Calculated properties

- RbZrFeAs2 [I-4m2]: DFT (PBEsol) elastic modulus C13 15.59 GPa, elastic modulus C33 40.23 GPa, elastic modulus C44 16.12 GPa, largest atomic spin magnetic moment 2.727 μB
- orthorhombic Co1 P1 Re1 [Pnma, #62], (010) facet, t_film = 3.8 Å: DFT (PBEsol) work function 4.50 eV
- tetragonal As2 Pd2 Sr1 [I4/mmm, #139], Sn(As) center, 1 of 10 replaced: DFT (r2SCAN) average DOS within approximately ±0.4 eV of the Fermi level 0.423 states/eV per atom
- Hf1 O2, thin film exposing the (001) face, thickness ~10 Å, Se replacing the outermost O atoms: DFT (PBEsol) E_vac − E_VBM 6.26 eV
- PtTe2 [P-3m1]: DFT (LDA) (remark: doubtful: it includes the strain energy of another functional's geometry) formation enthalpy -0.42 eV per atom [measured: formation enthalpy -14 kcal/mol (298 K)]
- monoclinic Mo1 S4 Ta1 [Cm, #8], 2D slab, layer count 2: PBE+D3(BJ) work function 5.99 eV
- trigonal ordered Ga₀.₅In₀.₅As [P3m1, #156], Cd(In) center (site 1 of 2), 1 of 8 replaced: DFT (LDA) a 4.080 Å, cell length c 13.62 Å, avg. dopant–NN distance (4 neighbors) 2.542 Å, volume change per atom -0.563 %
- Ag3Pt [Pm-3m], (111) surface, 4.6 Å film: EAM (force field) surface energy σ 1.23 J m-2
- hexagonal Nb1 S2 Se2 W1 [P-6m2, #187], I(S) center, 1 of 8 replaced: PBE+D3(BJ) average DOS within approximately ±0.4 eV of the Fermi level 0.412 states/eV per atom
- thortveitite-type In2Ge2O7 [C2/m], (110) surface, 16.0 Å film: hybrid DFT (HSE06) electron affinity 5.46 eV
- rock-salt KCl, (110) facet, t_film = 20.3 Å: PBE+D3(BJ)-ATM calculated min. direct gap 4.419 eV [measured: bulk KCl (Fm-3m): band gap 8.7 eV]
- orthorhombic B1 Co1 Fe1 [Fmmm, #69], (110) facet, t_film = 7.1 Å: DFT (r2SCAN) (remark: doubtful: it includes the strain energy of another functional's geometry) surface energy σ 2.62 J m-2